crystal; space group; theory; remark; net magnetic moment μ [μB per atom]
DyMoO₄Br; No. 2; r2SCAN+rVV10; 4f moments left out; 0.00